Simulation summary

crystal, case, method, remark, mean effective co-ordination number of hafnium, ⟨d_bond⟩ of Hf [Å], avg. Hf partial charge (Bader) [e], average change in bond vectors far from the dopants [Å]
"slab model of the monoclinic ZrO₂ (1̄11) surface (P21/c, free-standing, 6 cation layers)", "bare, 1 Hf_Zr per 44 Å² cell, dopants in the second cation layer", r2SCAN+rVV10, not checked against measurements, 6.8, 2.129, 2.66, 0.01